DFT results

At the DFT (r2SCAN) level, Ca3PdGa3Si2 (P-62m) shows a states at the Fermi level of 0.29 per eV per atom.